[DFT-r2SCAN] GaAs(100)-(2×2), ending in As-S pairs, recoil ejection of Ga from the surface, Ga kicked along the outward surface normal, bonded by 3 Ga-As and 1 Ga-S bonds, 1.50 Å beneath the topmost atom, 1.28 nm² supercell, T = 0 K (remark: not checked against measurements): rigid dissociation energy for loss of neutral Ga (no atoms relaxed) = 6.49 eV
[HSE06 on r2SCAN geometries] H/Si(111) (initially one H atop each surface Si) with 7.8 × 10¹⁴ cm⁻² of the H replaced by I, recoil ejection of SiI from the surface, entire SiI fragment knocked perpendicularly away from the surface, initially held by 3 Si–Si bonds with its Si atom 2.45 Å lower than the highest atom, lateral cell area 1.15 nm², 0 K (remark: the same calculation in r2SCAN missed its lab check on differences between elements' cohesive energies): unrelaxed removal energy of neutral SiI (all atoms fixed) = 5.73 eV
[PBEsol on r2SCAN geometries] (111) surface of copper, initially bare, with 13.7 hydrogen atoms added per square nanometer, recoil ejection of CuH from the surface, CuH with its shared ligands kicked outward normal to the surface, its Cu bonded to 9 surface Cu and 2 surface H atoms, its H atoms making 2 bonds to surface Cu, Cu 0.79 Å under the uppermost atom, 0.66 nm², 0 K (remark: the same calculation in r2SCAN missed its lab check on differences between elements' cohesive energies): unrelaxed removal energy of neutral CuH (all atoms fixed) = 5.45 eV
[DFT-r2SCAN] rearranged form of bare β-Si3N4(0001), recoil ejection of Si from the surface, kick 50° from the outward normal at a random open azimuth to the Si atom, which has 3 Si-N bonds to the surface and lies 0.66 Å below the highest atom, 1.50 nm² cell at 0 K (remark: not checked against measurements): rigid dissociation energy for loss of neutral Si (no atoms relaxed) = 13.12 eV
[PBEsol on r2SCAN geometries] initially bare Al(100), then modified (added O: 0.8 per nm²), recoil ejection of O from the surface, kick along the outward normal to the O atom, which has 3 O-Al bonds to the surface and is outermost, 1.27 nm² cell at 0 K (remark: the same calculation in r2SCAN missed its lab check on differences between elements' cohesive energies): rigid dissociation energy for loss of neutral O (no atoms relaxed) = 7.79 eV
[r2SCAN+rVV10 on r2SCAN geometries] initially clean asymmetric-dimer Ge(100)-p(2×2) with HF added to a coverage of 3.1 × 10¹⁴ cm⁻², recoil ejection of F from the surface, outermost F coordinated to 1 Ge of the surface, kicked straight out along the normal, lateral cell area 1.28 nm², 0 K (remark: the same calculation in r2SCAN missed its lab check on differences between elements' cohesive energies): rigid dissociation energy for loss of neutral F (no atoms relaxed) = 4.86 eV
[r2SCAN+rVV10 on r2SCAN geometries] fluorinated monoclinic HfO2(-111), with 18.3 F per nm², recoil ejection of HfF5 from the surface, kick along the outward normal to the group HfF5 as a whole with ligands that it shared with its neighbours, which has 3 Hf-O and 7 F-Hf bonds to the surface and whose Hf lies 1.78 Å below the highest atom, 1.31 nm² cell at 0 K (remark: not checked against measurements): unrelaxed removal energy of neutral HfF5 (all atoms fixed) = 20.03 eV
[RPBE on r2SCAN geometries] (110) surface of molybdenum, initially bare, with 1.2 fluorine atoms added per square nanometer, recoil ejection of Mo from the surface, out-of-plane outward kick to Mo, surface bonds 10 Mo-Mo and 1 Mo-F, 1.48 Å below the highest atom, 0.84 nm² cell, T 0 K (remark: the same calculation in r2SCAN missed its lab check on differences between elements' cohesive energies): rigid dissociation energy for loss of neutral Mo (no atoms relaxed) = 6.65 eV
[RPBE on r2SCAN geometries] Si0.5Ge0.5(100)-(2 × 1) with singly H-capped dimer atoms and 6.5 × 10¹⁴ cm⁻² of added O, recoil ejection of SiO from the surface, kick away from the surface along its normal, on SiO as a whole incl. bridging ligands, 1 Si-Ge, 2 Si-O and 1 O-Si anchoring bonds, Si 2.45 Å below the topmost atom, 1.22 nm² cell, 0 K (remark: not checked against measurements): unrelaxed removal energy of neutral SiO (all atoms fixed) = 10.23 eV
[RPBE on r2SCAN geometries] initially bare cubic TaN(100), then modified (added Cl: 5.2 per nm²), recoil ejection of Cl from the surface, outermost Cl coordinated to 1 Ta of the surface, kicked straight out along the normal, lateral cell area 0.77 nm², 0 K (remark: not checked against measurements): rigid dissociation energy for loss of neutral Cl (no atoms relaxed) = 3.96 eV
[PBEsol on r2SCAN geometries] α-cristobalite SiO2(101) with 4.9 F per nm², then modified (O replaced by 2 F: 0.6 per nm²), recoil ejection of Si from the surface, kick along the outward normal to the Si atom and not to its ligands, which has 2 Si-O and 2 Si-F bonds to the surface or its ligands and lies 1.00 Å below the highest atom, 1.63 nm² cell at 0 K (remark: not checked against measurements): rigid dissociation energy for loss of neutral Si (no atoms relaxed) = 23.21 eV
[HSE06 on r2SCAN geometries] fluorinated rutile SnO2(110), with 4.7 terminal F and 4.7 bridging F per nm², recoil ejection of F from the surface, kick along the outward normal to the F atom, which has 1 F-Sn bond to the surface and is outermost, 1.29 nm² cell at 0 K (remark: not checked against measurements; not converged with the k-mesh): rigid dissociation energy for loss of neutral F (no atoms relaxed) = 4.21 eV